crystal	space group	system	method	remark	result
KCa2TaO5	Immm	-	r²SCAN	doubtful	hole effective mass mh* harmonically averaged over directions 2.036 m₀
monoclinic AgAlSeTe	Cc, #9	-	r²SCAN	-	hole effective mass mh* harmonically averaged over directions 0.360 m₀
rhombohedral ZnHgTi2O6	R3, #146	-	r²SCAN	-	hole effective mass mh* harmonically averaged over directions 1.496 m₀; max. Γ phonon freq. (computed cell) 692.9 cm-1
monoclinic Li2ZnSiS2Te2	C2, #5	-	r²SCAN+SOC	doubtful	hole effective mass mh* harmonically averaged over directions 1.339 m₀
SrSnS2	Cm	-	DFT-LDA	-	hole effective mass mh* harmonically averaged over directions 0.167 m₀
orthorhombic Li2PdF3Cl	Amm2, #38	-	HSE	doubtful	hole effective mass mh* harmonically averaged over directions 0.988 m₀
rhombohedral CdB2SiO6	R-3, #148	-	mBJ	-	hole effective mass mh* harmonically averaged over directions 1.924 m₀
CaSiAs2	I-42d	-	DFT-LDA	-	hole effective mass mh* harmonically averaged over directions 0.261 m₀
rhombohedral GaAsO3	R3m, #160	-	HLE16	-	hole effective mass mh* harmonically averaged over directions 2.012 m₀
cubic magnesium iron hydride	Fm-3m, #225	pressure: 5 GPa	r²SCAN	doubtful	hole effective mass mh* harmonically averaged over directions 6.982 m₀
Ga2SeTe2	Cc	-	r²SCAN	-	hole effective mass mh* harmonically averaged over directions 0.440 m₀
monoclinic AlGa3S2Se4	Cm, #8	-	GGA-PBEsol	-	hole effective mass mh* harmonically averaged over directions 0.393 m₀; Hill shear modulus 11.46 GPa; VRH Young's modulus 30.15 GPa; max. Γ phonon freq. (computed cell) 470.8 cm-1; formation energy referenced to the I41md phases of Ga2SSe2 and Al2SSe2 1.593 meV per atom; polycrystalline Poisson's ratio ν (Hill average) 0.316
trigonal CdMg5S5Se	P3m1, #156	-	r²SCAN-L	-	hole effective mass mh* harmonically averaged over directions 0.763 m₀
cubic MgTiIrIn	F-43m, #216	-	GGA-PBEsol	-	hole effective mass mh* harmonically averaged over directions 0.715 m₀; Hill shear modulus 43.48 GPa; VRH Young's modulus 118.8 GPa; elastic stiffness constant C11 170.3 GPa; elastic stiffness constant C12 136.7 GPa
tetragonal Rb3K2AgO2Te	P-4m2, #115	-	AM05	doubtful	hole effective mass mh* harmonically averaged over directions 2.014 m₀
trigonal Li3Ag2AuAt6	P31m, #157	-	r²SCAN	-	hole effective mass mh* harmonically averaged over directions 0.394 m₀; formation energy referenced to the P3m1 phases of LiAgAt2 and LiAuAt2 2.310 meV per atom